First-principles data

We ran OFR2 on Ca4N4SeS (C2, monoclinic) (remark: doubtful: it includes the strain energy of another functional's geometry) and found that its energy of mixing from Ca2N2S and Ca2N2Se in the C2/c structure is 2.437 meV/atom.